Formula, Space group, Case, Functional, Remark, Result
YNiAlGa, Cmc21, -, AM05, -, electronic DOS in a window of about ±0.2 eV centered on the Fermi energy 0.421 states/eV per atom
Ag₂TiN₂, "P3̄m1, trigonal", -, DFT (PBEsol), -, electronic DOS in a window of about ±0.2 eV centered on the Fermi energy 0.243 states/eV per atom; shear modulus (VRH average) 46.74 GPa; VRH Young's modulus 128.3 GPa; stiffness matrix element C11 298.1 GPa; stiffness matrix element C12 116.5 GPa; stiffness matrix element C13 115.5 GPa
LaYMn₂Al₆, "Fm3̄m, cubic", -, DFT (r2SCAN), -, electronic DOS in a window of about ±0.2 eV centered on the Fermi energy 0.319 states/eV per atom; shear modulus (VRH average) 54.73 GPa; VRH Young's modulus 137.3 GPa; stiffness matrix element C11 250.7 GPa; stiffness matrix element C12 14.39 GPa; stiffness matrix element C44 30.79 GPa
Mo2Ru3Ni3, P-6m2, -, hybrid DFT (HSE06), -, electronic DOS in a window of about ±0.2 eV centered on the Fermi energy 0.453 states/eV per atom
TiTaRe₂Mo₂, "Imm2, orthorhombic", at 10 GPa, DFT (PBEsol), -, electronic DOS in a window of about ±0.2 eV centered on the Fermi energy 1.077 states/eV per atom
Y₂AuMg, "Fm3̄m, cubic", +1% biaxial strain in the (111) plane, hybrid DFT (HSE06), -, electronic DOS in a window of about ±0.2 eV centered on the Fermi energy 0.572 states/eV per atom; ⟨v_F⟩ 5.547 10⁵ m/s
InCrFBrCl, "Pmm2, orthorhombic", spins alternating (001) planes, DFT (PBEsol), -, electronic DOS in a window of about ±0.2 eV centered on the Fermi energy 0.297 states/eV per atom; spin polarization P close to the Fermi level -8.65 %; largest atomic spin magnetic moment 3.410 Bohr magnetons; ΔE vs. ferromagnetic start 104.3 meV per Cr atom
NbAu2Co, P4/mmm, on the lattice of NbIr2Co, DFT-LDA, -, electronic DOS in a window of about ±0.2 eV centered on the Fermi energy 1.581 states/eV per atom; ⟨v_F⟩ 2.072 10⁵ m/s; largest atomic spin magnetic moment 0.000 Bohr magnetons
Ru2PtAl3, P4/mmm, -, DFT (r2SCAN), -, electronic DOS in a window of about ±0.2 eV centered on the Fermi energy 0.426 states/eV per atom; shear modulus (VRH average) 107.7 GPa; VRH Young's modulus 277.4 GPa; stiffness matrix element C11 327.4 GPa; stiffness matrix element C12 179.5 GPa; stiffness matrix element C13 141.8 GPa
Ag₇Zn₃, "C2/m, monoclinic", -3% biaxial strain in the (001) plane, DFT (PBEsol), -, electronic DOS in a window of about ±0.2 eV centered on the Fermi energy 0.245 states/eV per atom; E_strain 11.30 meV per atom; average in-plane stress (tensile positive) -3.635 GPa
Mn₂FeSi, "F4̄3m, cubic", -, OFR2, doubtful, electronic DOS in a window of about ±0.2 eV centered on the Fermi energy 0.338 states/eV per atom; ⟨v_F⟩ 1.634 10⁵ m/s; spin polarization P close to the Fermi level 68.91 %; largest atomic spin magnetic moment 2.280 Bohr magnetons
KCu4S3, P4/mmm, +2% biaxial strain in the (001) plane, WC, -, electronic DOS in a window of about ±0.2 eV centered on the Fermi energy 0.510 states/eV per atom
Ti₂Nb₂AgCu₅, "P4mm, tetragonal", -, DFT (PBEsol), -, electronic DOS in a window of about ±0.2 eV centered on the Fermi energy 0.745 states/eV per atom; spin polarization P close to the Fermi level -1.26 %; largest atomic spin magnetic moment 0.186 Bohr magnetons
V₃Ni₂GeSi₄, "Amm2, orthorhombic", -, DFT (r2SCAN), -, electronic DOS in a window of about ±0.2 eV centered on the Fermi energy 0.586 states/eV per atom
VSnSe₂Te₂, "P2/m, monoclinic", -, PBEsol+SOC, not the ground state, electronic DOS in a window of about ±0.2 eV centered on the Fermi energy 0.724 states/eV per atom; largest atomic spin magnetic moment 1.051 Bohr magnetons; max. abs. orbital moment on a single atom 0.037 Bohr magnetons
Sc₂Ag₂Cu₂CdIn, "P4̄m2, tetragonal", -, r²SCAN+SOC, -, electronic DOS in a window of about ±0.2 eV centered on the Fermi energy 0.486 states/eV per atom
Nb₂C, "P3̄m1, trigonal", +1.2% shear strain between [1-100] and [11-20], hybrid DFT (HSE06), -, electronic DOS in a window of about ±0.2 eV centered on the Fermi energy 0.232 states/eV per atom; ⟨v_F⟩ 3.784 10⁵ m/s; E_strain 0.722 meV per atom; shear stress σ_s 1.556 GPa
ScAg₅, "C2/m, monoclinic", -, HISS+SOC, -, electronic DOS in a window of about ±0.2 eV centered on the Fermi energy 0.369 states/eV per atom
Sc₄ZrCd₅, "P4/mmm, tetragonal", on the lattice of Sc4ZrZn5, DFT (PBEsol), -, electronic DOS in a window of about ±0.2 eV centered on the Fermi energy 1.117 states/eV per atom
ScPt₂Sn, "Cmcm, orthorhombic", -, DFT-LDA, doubtful, electronic DOS in a window of about ±0.2 eV centered on the Fermi energy 0.409 states/eV per atom
Ti₂RuCoSb₂, "R3m, rhombohedral", -, DFT (r2SCAN), -, electronic DOS in a window of about ±0.2 eV centered on the Fermi energy 0.853 states/eV per atom
LaRhAuGa₂, "P4/nmm, tetragonal", -, optPBE-vdW, -, electronic DOS in a window of about ±0.2 eV centered on the Fermi energy 0.804 states/eV per atom
Sc₂PSe, "Pmmn, orthorhombic", -, TPSS, -, electronic DOS in a window of about ±0.2 eV centered on the Fermi energy 0.333 states/eV per atom
WSe₂, "R3̄m, rhombohedral", -, TASK, -, electronic DOS in a window of about ±0.2 eV centered on the Fermi energy 0.343 states/eV per atom
Pd5AuBi4, Immm, -, AM05, -, electronic DOS in a window of about ±0.2 eV centered on the Fermi energy 0.458 states/eV per atom
B2 Mo₀.₅W₀.₅, "Pm3̄m, cubic", -, PBEsol+SOC, -, electronic DOS in a window of about ±0.2 eV centered on the Fermi energy 0.512 states/eV per atom
Mn, "Fm3̄m, cubic", at 10 GPa, MS1, -, electronic DOS in a window of about ±0.2 eV centered on the Fermi energy 1.079 states/eV per atom; ⟨v_F⟩ 4.789 10⁵ m/s; ΔH relative to P63/mmc -3.96 meV per atom
WGaBr₆, "F4̄3m, cubic", on the lattice of WGaCl6, DFT (r2SCAN), -, electronic DOS in a window of about ±0.2 eV centered on the Fermi energy 0.683 states/eV per atom
ScHfPb, P4/nmm, -, v2-sregTM, -, electronic DOS in a window of about ±0.2 eV centered on the Fermi energy 0.613 states/eV per atom
In₇Te, "Fm3̄m, cubic", +1.6% uniaxial strain along [111], HSE12s+SOC, doubtful, electronic DOS in a window of about ±0.2 eV centered on the Fermi energy 0.406 states/eV per atom
VGe₂, "I4/mmm, tetragonal", -, DFT-LDA, -, electronic DOS in a window of about ±0.2 eV centered on the Fermi energy 0.415 states/eV per atom; ⟨v_F⟩ 4.922 10⁵ m/s
ZrTaAg8, Cmmm, -, WC, -, electronic DOS in a window of about ±0.2 eV centered on the Fermi energy 0.627 states/eV per atom